Computed values

We ran PET-OMat-S+D3(BJ) (machine-learned potential) on titanium manganese rhodium germanide (TiMnRhGe) (F4̄3m) and found that its modulus of rigidity (Hill average) is 116.0 GPa, its E_Hill is 295.2 GPa, its elastic tensor component C11 is 374.4 GPa, its elastic tensor component C12 is 137.6 GPa, its elastic tensor component C44 is 114.4 GPa and its Poisson's ratio (Voigt–Reuss–Hill average) is 0.273.
When Pr2Zr2O5S2 (I4/mmm) (-3% biaxial strain in the (001) plane) is calculated with PET-OMat-S (machine-learned potential), the strain energy Es is 19.74 meV per atom and the mean biaxial stress (tension positive) is -6.044 GPa.